DFT results

trigonal SnTe2 [No. 164], (01-11) surface plane; vdW-DF3-opt2; WF: 4.95 eV
trigonal Co4Fe3Ge2 [No. 164], (01-12) surface plane; RPBE; WF: 4.24 eV
tetragonal Ta2B [No. 87], (103) surface plane; r2SCAN meta-GGA; WF: 4.40 eV
NbRh [P2/m], (110) surface; r2SCAN meta-GGA; WF: 4.35 eV
rhombohedral Rh3NiCe2 [No. 166], (10-11) surface plane; r2SCAN meta-GGA; WF: 2.97 eV
monoclinic NiZr2P [No. 11], (100) surface plane, NM calculation; r2SCAN meta-GGA; WF: 4.06 eV
Sr3Zn4Ge4 [Immm], (011) surface; r²SCAN+rVV10; WF: 2.51 eV
hexagonal Fe2Mn3Ge3 [No. 193], (10-10) surface plane; r2SCAN meta-GGA; WF: 4.97 eV
Ca2Pd5P2 [P4/mmm], (112) surface; r2SCAN meta-GGA; WF: 3.90 eV
Sc2Zr3Ge4 [Pnma], (011) surface; r2SCAN meta-GGA; WF: 4.04 eV
monoclinic Sc4SbTe4 [No. 12], (101) surface plane; r²SCAN+rVV10; WF: 4.06 eV
orthorhombic RuSc3Si3 [No. 62], (001) surface plane; r²SCAN+rVV10; WF: 3.62 eV
ZrNi4Pd [F-43m], (110) surface; r2SCAN meta-GGA; WF: 4.15 eV
hexagonal Ti2Zr3Si3 [No. 193], (0001) surface plane; r2SCAN meta-GGA; WF: 3.47 eV
rhombohedral Sc2CO [No. 166], (10-14) surface plane; r²SCAN+rVV10; WF: 3.37 eV
Gd2PdGe2 [C2/m], (20-1) surface; r2SCAN meta-GGA; WF: 3.02 eV
LiSr2Ga7 [C222], (101) surface; r2SCAN meta-GGA; WF: 3.67 eV
monoclinic Ta3Sc2Ge4 [No. 14], (110) surface plane; r2SCAN meta-GGA; WF: 3.49 eV
YNiAl2 [Cmcm], (130) surface, no spin; DFT (PBEsol); WF: 3.73 eV
tetragonal Ti2Si [No. 140], (211) surface plane; r2SCAN meta-GGA; WF: 4.21 eV
trigonal GaCo2Ge2 [No. 164], (0001) surface plane, NM calculation; r2SCAN meta-GGA; WF: 4.84 eV
orthorhombic Ga2CoGd [No. 65], (111) surface plane; r2SCAN meta-GGA; WF: 3.75 eV
orthorhombic Sc3As2Se [No. 71], (105) surface plane; r²SCAN+rVV10; WF: 3.48 eV
tetragonal CuRbTe2 [No. 129], (110) surface plane; r²SCAN+rVV10; WF: 4.15 eV